Computed values

Calculations on gaseous ZnPh2⁻ (doublet, anion of: diphenylzinc) with ωB97X-D3(BJ) (remark: the ion is at best metastable) yield a Hirshfeld charge on the Zn atom of 0.04 e, a Hirshfeld charge on each phenyl ligand of -0.52 e, a Hirshfeld spin population on the Zn atom of 0.73 and a Hirshfeld spin population on each phenyl ligand of 0.14.

Calculations on hexagonal ScCuSi (space group No. 189) (r²SCAN geometry) with DFT-PBEsol yield a ballistic conductance per area (across the (0001) plane) of 0.233 ×10¹⁵ S/m², a ballistic conductance per area (across the (10-10) plane) of 0.148 ×10¹⁵ S/m², a ballistic conductance per area (across the (11-20) plane) of 0.143 ×10¹⁵ S/m² and a ballistic conductance per area (across the (10-11) plane) of 0.213 ×10¹⁵ S/m².

Calculations on H in an interstitial position next to H in an interstitial position (Hᵢ–Hᵢ) in α-alumina (space group No. 167) (C1 geometry, q = +2) with DFT (r2SCAN) yield a bond length H-O (the shortest at the defect) of 0.989 Å, a distance H···O (to the nearest acceptor that the other of the defect's two H faces) of 1.696 Å, a bond length H-O (the 2nd shortest at the defect) of 0.992 Å, a distance H···O (to the nearest acceptor that one of the defect's two H faces) of 1.7 Å and a net spin moment of 0 μB.

Calculations on the reaction O-H* + HfCl4 → O-HfCl3* + HCl at a full inhibitor layer of bis(dimethylamino)dimethylsilane (bound by SiMe2(NMe2)2 + H* → SiC4H12N* + C2H7N; 2.1 per nm²), less one molecule per cell, on a-SiO₂ (4.1 OH/nm²) (surface cell area 1.45 nm², p = 10 Pa) with transition-state theory on optB88-vdW//r2SCAN+rVV10 (remark: not checked against measurements; an unconfirmed saddle; one patch of a glass that a learned potential made; the reference layer relaxed to a lower form; the slab has a lower form; with estimated vibrations) yield a log10 of the net rate per site in s⁻¹, ignoring competing reactions (150 °C) of 4.1, a log10 of the net rate per site in s⁻¹, ignoring competing reactions (250 °C) of 3.7 and a log10 of the net rate per site in s⁻¹, ignoring competing reactions (350 °C) of 3.0.

With harmonic transition-state theory on RPBE//rev-vdW-DF2, we obtain for the reaction CCHC* → CHC* + C* on Ru(0001) precovered with 3.9 CO per nm² (slab area 1.02 × 10⁻¹⁴ cm² per cell) a log10 of the forward rate constant in s⁻¹ (200 °C) of 4.1, a log10 of the forward rate constant in s⁻¹ (300 °C) of 5.7, a log10 of the forward rate constant in s⁻¹ (400 °C) of 6.9 and a log10 of the backward rate constant in s⁻¹ (300 °C, per site at unit coverages) of 4.2.

With optB88-vdW//r2SCAN+rVV10, we obtain for the reaction N-H* + Ru(EtCp)(NC4H4) → N-Ru(EtCp)* + pyrrole (Ru(EtCp)(NC4H4) = (ethylcyclopentadienyl)(pyrrolyl)ruthenium) on amorphous Si₃N₄ surface with 4.3 NH₂ nm⁻² and 4.3 NH nm⁻² (1.16 nm² of surface per supercell) (remark: not checked against measurements; its edge-sharing tetrahedra may be unusually reactive; one patch of a glass that a learned potential made; the slab has a lower form) a reaction energy (from the separated reactants to the adsorbed products) of -0.06 eV, a reaction energy (from the separated reactants to the separated products) of 1.20 eV and a desorption energy of the gaseous product of 1.26 eV.

Calculations on gaseous Ru(tBu-dad) (name: (1,4-di-tert-butyl-1,4-diazabutadiene)ruthenium) with ωB97M-V//ωB97X-D3(BJ) (remark: the singlet is spin-contaminated, so the true gap may differ much; a ground state's spin is unsure) yield an electronic energy of the singlet relative to the triplet of 0.02 eV.

With ωB97M-V/SMD//B3LYP-D4, we obtain for the second transition state in the aqueous cleavage of the Zn-O bond of Zn(OH)(H2O)2-OSn(OH)3 (a cluster model of an oxide of In, Ga, Zn or Sn, such as IGZO or ITO) by HF (3 further explicit waters, etchant at 1 mol/L, a path on which the metal first binds the new group; at this point: Zn-O breaks) an intrinsic atomic orbital charge on the central Zn of 1.58 e and an intrinsic atomic orbital charge on the leaving O of -0.95 e.

With scalar-relativistic MP2, we obtain for an isolated neutral Ar–Re atom pair (zero of energy at infinitely separated atoms, lowest electronic state obtained) (remark: not checked against measurements) an interaction energy (0.5 Å apart) of 1823.6 eV, an interaction energy (0.6 Å apart) of 1008.6 eV, an interaction energy (0.7 Å apart) of 596.2 eV, an interaction energy (0.8 Å apart) of 361.4 eV and an interaction energy (0.9 Å apart) of 222.9 eV.

With hybrid DFT (HSE06), we obtain for Ga-site Ti (TiGa) in gallium nitride (M_tot = 0 μ_B at q = +1, M_tot = 1 μ_B at q = 0) (remark: such barriers missed their lab check, and real ones can be far lower) a classical capture barrier from the configuration-coordinate curves (electron capture at charge +1) of 0.07 eV, a Marcus capture barrier (electron capture at charge +1) of 0.07 eV, a classical capture barrier from the configuration-coordinate curves (hole capture at charge 0) of 1.91 eV and a Marcus capture barrier (hole capture at charge 0) of 1.79 eV.

Calculations on the gas-phase reaction RhCp(C4H6) → RhCp + butadiene (C4H6: butadiene) with ωB97M-V//PBE0-D3(BJ) in PySCF (remark: not checked against measurements; unsure, as CCSD(T) disagrees) yield a bond dissociation enthalpy at 298 K of 301.3 kJ/mol.

Calculations on O-site S (SO) in monoclinic IGZO (space group No. 10) (Ga and Zn ordered in rows, charge +3, spin 1/2, on the O site with 3 In and 1 Zn at a mean 2.12 Å, about C1 symmetry, nucleus: O with 1 S at 1.63 Å, 1 Ga at 1.98 Å and 1 Zn at 2.19 Å, 1.63 Å from the atom with the most spin) with r2SCAN on HSE06 geometries (remark: this charge is never the stable one; in a test radical the isotropic part was over 25% off the all-electron value) yield an isotropic ¹⁷O hyperfine coupling a of -13.4 MHz and an axial ¹⁷O hyperfine coupling b (A∥ = a + 2b) of -13.9 MHz.